At the r2SCAN on HSE06 geometries level, a C_Si-C_Si pair in 4H-carborundum (4H polytype, charge +1, spin 1/2, on the quasi-cubic site of Si and the quasi-cubic site of Si, about C1 symmetry, nucleus: C with 4 C at 1.56 to 1.67 Å, part of the defect, 1.56 Å from the atom with the most spin) shows a site spin magnetisation (Voronoi-cell integration) of -0.012 electrons.
At the HSE06-D3(BJ) on r2SCAN+rVV10 geometries level, a bilayer of MoSiGeN4 (N-Si-N-Mo-N-Ge-N from the bottom) on MoSi2N4 in AbBcBbA CaAbAaC stacking (sites lettered from the bottom, anions in capitals, strained to a common lattice) (remark: not checked against measurements) shows a potential step (top vacuum minus bottom vacuum) of -726.4 mV.
At the RPBE + defect scattering theory level, Ar on Ru's site near Ru on Al's site in ruthenium monoaluminide in Pm-3m, cubic (remark: not checked against measurements; it's magnetic in only some functionals) shows a residual resistivity per atomic percent in the dilute limit of 17.3 μΩ cm per at.%.
According to PBEsol, the band of the O-H stretch of OH bonded to two Hf (one mode per cell) at the reacting site after the step O-H* + RuCp2 → O-Ru(C5H5)* + CpH on hydroxylated monoclinic HfO2(-111) with terminal and bridging OH densities of 2.3 and 2.3 nm⁻² respectively (1.3 nm² cell) (remark: not checked against measurements; the product may have lower forms) has an IR intensity per cell with the field normal to the surface of 2.1 km/mol.
According to r2SCAN+rVV10, Ba/Mo co-substituted Pca2₁ HfO2 (Ba on 3.12% of cation sites, Mo on 3.12% of cation sites) (stress-free, one quasi-random Hf30BaMoO64 cell, single domain, axis 1 the long one and 3 along the polarization as counted from fluorite) (remark: not checked against measurements; functionals disagree widely) has an e33 of -1.70 C m⁻².
At the harmonic transition-state theory on rev-vdW-DF2 level, the splitting of surface-bound AlH(CH3)2 into surface-bound Al(CH3)2 and H on the Al/Sc-terminated (111) face of Al3Sc already carrying 4.3 N(CH3)2 adsorbates per square nanometer (1.16 nm² cell) (remark: this method missed its lab check on clean surfaces' barriers; any barrier to entering the layer is left out) shows a log₁₀ of the reaction probability per gas-surface collision at 300 °C, without blocking by the layer of 0.0.
According to transition-state theory on PBEsol with r2SCAN+rVV10's prefactor, the isolated Nb adatom on Re(0001) at an A step (square microfacet) (remark: the same calculation in r2SCAN+rVV10 missed its lab check on barriers) has an on-terrace surface-diffusion hopping rate per path at 25 °C of 7e+06 s⁻¹, an on-terrace surface-diffusion hopping rate per path at 100 °C of 9.2e+07 s⁻¹, an on-terrace surface-diffusion hopping rate per path at 250 °C of 1.7e+09 s⁻¹ and an on-terrace surface-diffusion hopping rate per path at 400 °C of 8.7e+09 s⁻¹.
According to RPBE at r2SCAN's lattice, a H_i-Ca_Al pair in wurtzite aluminium nitride in P63mc, hexagonal (charge 0, Cs symmetry) has a H–N bond length at the defect of 1.030 Å and a d(H···N) from the defect H to the closest acceptor it faces of 2.11 Å.
At the RPBE//rev-vdW-DF2 level, the reaction WO2Cl2* + AlH2* → AlH2Cl* + WO2Cl* on W(110) (remark: a pose with a barely broken bond is lower; an earlier saddle may be higher) shows a transition-state energy relative to the separately adsorbed reactants of 0.00 eV.
According to rev-vdW-DF2, the reaction TaCl5* + Al* → TaCl4* + AlCl* on Al-terminated Al3Ta(110) precovered with 17.2 Al per nm² (1.4 nm² cell) (remark: this method missed its lab check on clean surfaces' barriers; an adsorbed state may be short-lived) has a transition-state energy relative to the separately adsorbed reactants of 0.17 eV.
According to PBEsol, a large two-dimensional adatom island on the (100) face of platinum in Fm-3m, cubic (unreconstructed, Wulff shape at 0 K from the step along [010] and the step along [011]) (remark: the same calculation in r2SCAN+rVV10 missed its lab check; not converged with the slab's thickness or the k-mesh; sensitive to numerical error, as the lowest step costs so little) has an island shape anisotropy (largest width over smallest width) of 1.41, a L_step/L_total for island edges along [010] of 0.0 % and a L_step/L_total for island edges along [011] of 100 %.
At the DD-PBE0 on HSE06 geometries level, P on Si's site in ZrSiO4 in I41/amd (charge 0, spin 1/2, about Cs symmetry, nucleus: Si with 4 O at 1.61 to 1.63 Å, 3.67 Å from the atom with the most spin, mean of 2 alike) (remark: this charge is never the stable one; the isotropic part lacks core polarization) shows an isotropic ²⁹Si hyperfine parameter A_iso of -0.04 MHz and a ²⁹Si anisotropic HFCC A_aniso (A∥ = A_iso + 2A_aniso) of -0.56 MHz.